## L10 NiFe in P4/mmm, -0.8% uniaxial strain along [001]
DFT-PBEsol results
total magnetic moment per atom: 1.58 μB per atom
experiment: unstrained Fe0.5Ni0.5 (alloy, Fm-3m): saturation moment per atom = 1.56 μB (single crystal, 300 K, disordered, volume magnetization)

## Pt₂Co₃Mn₃ in P4mm, uniaxially strained by +1.2% along [110]
DFT-PBE results
remark: not the ground state
total magnetic moment per atom: 2.07 μB per atom

## FeTiCl₆, two-dimensional crystal
revPBE results
total magnetic moment per atom: 0.50 μB per atom

## L12 GaFe₃
LAK results
total magnetic moment per atom: 1.87 μB per atom

## VMnAs₂ in P3̄m1, in the MnVSb₂ lattice
DFT-PBEsol results
total magnetic moment per atom: 1.31 μB per atom

## L12 Fe3Pt in Pm-3m
DFT-PBE results
total magnetic moment per atom: 2.13 μB per atom
experiment: saturation moment per atom = 2.2 μB (Cu3Au (L1_2) type, ordered, extrapolated to 0 K, magnetization)

## NiMnCoFe₃ in P4mm, in the Fe₃CoPtNi lattice
DFT-PBE results
total magnetic moment per atom: 1.88 μB per atom

## CoRh2O4 in Fd-3m, at 2 GPa
DFT-PBE results
total magnetic moment per atom: 0.43 μB per atom

## TaNi3 in I4/mmm, on the lattice of TaPd3
revTPSS results
total magnetic moment per atom: 0.00 μB per atom

## Pt₂CoFe₉ in P2/m
DFT (LDA) results
total magnetic moment per atom: 2.16 μB per atom

## WReS₄ in P6̄m2, in the TaWS₄ lattice
PBE+D3(BJ) results
total magnetic moment per atom: 0.08 μB per atom

## NiCaOS in Pmmm
DFT-PBE results
total magnetic moment per atom: 0.23 μB per atom

## Cr₂O₃ in R3̄c, -3% (0001) biaxial strain
r²SCAN0 results
total magnetic moment per atom: 0.00 μB per atom

## NiCdF₄ in I4/mcm
DFT (r2SCAN) results
total magnetic moment per atom: 0.33 μB per atom

## RuNaBa₂O₆ in Fm3̄m
DFT-PBE results
total magnetic moment per atom: 0.07 μB per atom

## dhcp Co
DFT (r2SCAN) results
total magnetic moment per atom: 1.77 μB per atom
experiment: Co (fcc, Fm-3m): saturation moment per atom = 1.7 μB (approximate value)

## NiMn₂Fe in P4/mmm, in the FePt₂Ni lattice
DFT (r2SCAN) results
remark: doubtful
total magnetic moment per atom: 2.75 μB per atom

## VLaNaO₄ in I4mm, under +1.8% shear between [001] and [100]
DFT (LDA) results
total magnetic moment per atom: 0.11 μB per atom

## ReCl₆ in R3̄, at 6 GPa
DFT (r2SCAN) results
total magnetic moment per atom: 0.14 μB per atom

## NiAs-type MnSe, +3% (0001) biaxial strain, out-of-plane dimension fixed
DFT-PBEsol results
total magnetic moment per atom: 0.00 μB per atom

## Ni₃Co₂Fe₅ in P4/mmm, under +2.25% shear between [001] and [110]
DFT-PBEsol results
total magnetic moment per atom: 1.74 μB per atom

## MnCu₆O₈ in Fm3̄m
DFT (r2SCAN) results
total magnetic moment per atom: 0.09 μB per atom

## Ag₅MnV in Cm
DFT-PBEsol results
remark: not the ground state
total magnetic moment per atom: 0.94 μB per atom

## WNbCo₂O₈ in C2/m
DFT (r2SCAN) results
total magnetic moment per atom: 0.01 μB per atom